| Crystal | Symmetry | System | Method | Result | measured |
|---|---|---|---|---|---|
| HfZrS2Se2 | Cm | sheet, 2 layers | PBEsol | theoretical Eg^dir 0.473 eV | - |
| WMo3Te8 | P-6m2 | - | rev-vdW-DF2 | theoretical largest eigenvalue gap in the neighborhood of the Fermi level 0.710 eV; theoretical gap between the highest occupied and lowest unoccupied levels 0.710 eV | - |
| TaMoSe4 | P-6m2 | Sb substituting for Ta, 1 in 4 | LDA | density of states within about 0.4 eV of the Fermi energy 0.261 states/eV per atom | - |
| 1T-SnSe2 | P-3m1 | sheet, 4 layers | PBE | EA 5.06 eV | SnSe2 (P-3m1): electron affinity 5.18 eV (n-type) |